Computed values

When the removal of one surface atom as AlCl3(g) on AlN (10-10) slab with every top Al bonded to one OH and every top N to one H, plus 6.5 adsorbed HCl per nm² (surface unit cell of 0.93 nm²) is calculated with HSE06//r2SCAN+rVV10 (remark: not checked against measurements; a rebuilt layer, which a real surface needn't reach; an upper bound; the starting surface has a lower form), the ΔE_removal at the most favorable site found, with any ligands drawn from the surface is 2.89 eV.